According to r²SCAN molecular dynamics, the recoil ejection of Zr from the surface of hydroxylated m-ZrO2(-111) (4.5 bridging OH nm⁻²) (kick along the outward normal to the Zr atom, which has 6 Zr-O bonds to the surface and lies 2.05 Å below the highest atom, 1.33 nm² cell at 0 K, one trajectory after a recoil of 23.0 eV, the departing fragment being the kicked atoms with any ligands that hung on them, less any that have broken away) (remark: may be off, as the trajectory didn't conserve energy well) has a restoring (binding) force on the ejecting fragment at 90.88 fs of 0.67 eV/Å, a restoring (binding) force on the ejecting fragment at 131.77 fs of 2.64 eV/Å, a restoring (binding) force on the ejecting fragment at 166.27 fs of 0.15 eV/Å and a restoring (binding) force on the ejecting fragment at 192.8 fs of -2.62 eV/Å.

At the r²SCAN molecular dynamics level, the recoil ejection of HfF from the surface of amorphous HfO2 with 6.7 OH per nm², then modified (OH replaced by F: 6.7 per nm²) (kick along the outward normal to the group HfF as a whole with ligands that it shared with its neighbours, which has 4 Hf-O, 2 Hf-F and 1 F-Hf bonds to the surface and whose Hf lies 3.49 Å below the highest atom, 1.19 nm² cell at 0 K, one trajectory after a recoil of 25.7 eV, the departing fragment being the kicked atoms with any ligands that hung on them, less any that have broken away) (remark: a learned potential made the glass) shows a restoring (binding) force on the ejecting fragment at 98.5 fs of 0.88 eV/Å, a restoring (binding) force on the ejecting fragment at 118.93 fs of 0.43 eV/Å, a restoring (binding) force on the ejecting fragment at 139.96 fs of 0.72 eV/Å, a restoring (binding) force on the ejecting fragment at 161.51 fs of 0.48 eV/Å, a restoring (binding) force on the ejecting fragment at 185.34 fs of 2.42 eV/Å and a restoring (binding) force on the ejecting fragment at 208.08 fs of 1.52 eV/Å.

According to r²SCAN molecular dynamics, the recoil ejection of InF from the surface of fluorinated bixbyite In2O3(111), with 3.4 bridging F per nm² (kick along the outward normal to the group InF as a whole with ligands that it shared with its neighbours, which has 3 In-O, 2 In-F and 2 F-In bonds to the surface and whose In lies 1.50 Å below the highest atom, 1.78 nm² cell at 0 K, one trajectory after a recoil of 12.94 eV, the departing fragment being the kicked atoms with any ligands that hung on them, less any that have broken away) has a restoring (binding) force on the ejecting fragment at 13.62 fs of 5.20 eV/Å, a restoring (binding) force on the ejecting fragment at 25.08 fs of 5.15 eV/Å, a restoring (binding) force on the ejecting fragment at 40.47 fs of 4.27 eV/Å, a restoring (binding) force on the ejecting fragment at 57.73 fs of 3.85 eV/Å, a restoring (binding) force on the ejecting fragment at 80.47 fs of 2.47 eV/Å and a restoring (binding) force on the ejecting fragment at 107.47 fs of 1.57 eV/Å.

According to r²SCAN molecular dynamics, the recoil ejection of GaF from the surface of initially bare amorphous InGaZnO4 surface with O replaced by 2 F (3.4 per nm²) (kick along the outward normal to the group GaF as a whole with ligands that it shared with its neighbours, which has 2 Ga-O, 2 Ga-F and 1 F-Zn bonds to the surface and whose Ga lies 1.52 Å below the highest atom, 1.16 nm² cell at 0 K, one trajectory after a recoil of 14.89 eV, the departing fragment being the kicked atoms with any ligands that hung on them, less any that have broken away) (remark: a learned potential made the glass) has a restoring (binding) force on the ejecting fragment at 130.69 fs of -0.24 eV/Å.

According to r²SCAN molecular dynamics, the recoil ejection of Cu from the surface of initially clean Cu(111) with 6.1 H atoms added per nm² (kick along the outward normal to the Cu atom, which has 9 Cu-Cu and 2 Cu-H bonds to the surface and lies 0.94 Å below the highest atom, 0.66 nm² cell at 0 K, one trajectory after a recoil of 5.279 eV, the departing fragment being the kicked atoms with any ligands that hung on them, less any that have broken away) has a restoring (binding) force on the ejecting fragment at 134.28 fs of -1.20 eV/Å and a restoring (binding) force on the ejecting fragment at 181.59 fs of 1.07 eV/Å.